Computed values

Formula & System & Functional & Remark & Local magnetic moment on the Sr atom from Hirshfeld partitioning [μB] & Total spin moment of the cell [μB] \\
\hline
one strontium atom on an unsupported, defect-free monolayer of 1H-MoS2 & at its deepest site & r2SCAN+rVV10 & the spin state depends on the k-mesh & 0.47 & 2 \\